Task: estimate the DFT-PBEsol result for PtCoY₂B (space group P4/mmm) (remark: without LO-TO splitting).
Answer: highest zone-center phonon 782 cm-1

Task: estimate the rVV10 result for ordered Sr₀.₅Ca₀.₅I₂ (space group P2/m) (ε_biax = -1% in the (100) plane) (remark: without LO-TO splitting).
Answer: highest zone-center phonon 190 cm-1

Q: What does PET-OMAD-S (machine-learned potential) give for ZnAg₂GeS₂Te₂ (space group Fmm2) (with the lattice vectors of Ag₂ZnSnS₂Te₂) (remark: without LO-TO splitting)?
A: The highest zone-center phonon is 284 cm-1.

Q: What does hybrid DFT (HSE06) give for CoRuVSi₃ (space group R3m) (remark: without LO-TO splitting)?
A: The highest zone-center phonon is 398 cm-1.